w-AlN, complex of a Li substitutional on Al and a Ga substitutional on Al, charge +1, spin 3/2, about Cs symmetry, nucleus: Al with 4 N at 1.87 to 1.89 Å, 3.81 Å from the atom with the most spin, mean of 2 alike by HSE06 (remark: the isotropic part lacks core polarization) -> principal ²⁷Al hyperfine value (smallest in size) -8.03 MHz, principal ²⁷Al hyperfine value (middle in size) -9.17 MHz, principal ²⁷Al hyperfine value (largest in size) -9.31 MHz